r²SCAN ΔSCF on r²SCAN+rVV10 geometries predicts that a surface W atom (bonded to 10 W, and to 2 C and Ru of the adsorbate; level with the adsorbate-free surface's top heavy atom) beside intact adsorbed (2,4-dimethylpentadienyl)(ethylcyclopentadienyl)ruthenium on clean W(110) (surface coverage 0.88 nm⁻²) (remark: its lab check passed, but had no case like this; partly dissociated, with a bond stretched by over 18%) has a core-level W 4f7/2 binding energy (from the Fermi level, calibrated to one measured line) of 31.27 eV, a core-level W 4f7/2 binding-energy shift (relative to the substrate's own line) of -0.13 eV, an initial-state part of the W 4f7/2 shift (relative to the substrate's own line) of -0.01 eV and a final-state (screening) part of the W 4f7/2 shift (relative to the substrate's own line) of -0.12 eV.